Computed values

Task: estimate the PBEsol on HSE06 geometries result for Co incorporated on the In sublattice in c-indium(III) oxide (charge -1, spin 3/2, on the In site with 6 O at a mean 2.19 Å, about C2 symmetry, nucleus: In with 6 O at 2.15 to 2.24 Å, 3.32 Å from the atom with the most spin, mean of 2 alike) (remark: rough, as it's sensitive to the k-mesh; the isotropic part lacks core polarization).
Answer: indium-115 isotropic HFC constant -0.50 MHz and anisotropic ¹¹⁵In hyperfine interaction constant b (A∥ = a + 2b) 0.39 MHz